First-principles data

- gaseous ZrCl4(NCMe), name: (acetonitrile)tetrachlorozirconium: ωB97M-V//ωB97X-D3(BJ) (remark: not checked against measurements) E(neutral) − E(anion) at the rearranged anion geometry 3.39 eV
- gaseous Te(NH2)(OtBu), name: amido(tert-butoxo)tellurium: ωB97M-V//ωB97X-D3(BJ) (remark: not checked against measurements; spin-contaminated) anion vertical detachment energy 2.29 eV
- gaseous SiCl2(NMe2)2, name: dichlorobis(dimethylamino)silane: CCSD(T)//ωB97X-D3(BJ) (remark: not checked against measurements; the ion is at best metastable) anion vertical detachment energy 1.92 eV
- gaseous MoCl3(NCMe)2, name: bis(acetonitrile)trichloromolybdenum: r2SCAN-D4//ωB97X-D3(BJ) (remark: not checked against measurements; a ground state's spin is unsure) negative-ion vertical detachment energy (ion made up of loosely held fragments) 2.94 eV
- gaseous Mo(NH3), name: amminemolybdenum: r2SCAN-D4//ωB97X-D3(BJ) (remark: not checked against measurements) negative-ion vertical detachment energy (ion made up of loosely held fragments) 0.47 eV
- gaseous SeCl(NEt2), name: chloro(diethylamido)selenium: r2SCAN-D4//ωB97X-D3(BJ) (remark: not checked against measurements; an electronic state is unsure) negative-ion vertical detachment energy (ion made up of loosely held fragments) 3.72 eV